| Crystal | Theory | Remark | n | Birefringence δ |
|---|---|---|---|---|
| seligmannite (PbCuAsS3) | BLYP | of the electrons alone, at long wavelengths | 2.83 | 0.152 |